At the ωB97M(2)//PBE0-D3(BJ) level, the gas-phase reaction Cu(OEt) → Cu(OH) + C2H4 (remark: not checked against measurements) shows an enthalpy of activation at 298 K (one step) of 228.2 kJ mol⁻¹. According to r²SCAN-D4//PBE0-D3(BJ), the gas-phase reaction Ru(acac)3 + NH3 → Ru(NH2)(acac)2 + Hacac (acac: acetylacetonato) (remark: not checked against measurements; the saddle lies below the separated products; a lower saddle may have been missed; the barrier from the reactants' complex may be much higher) has a ΔH^‡ at 298 K for one step, referenced to isolated reactants of 109.0 kJ mol⁻¹.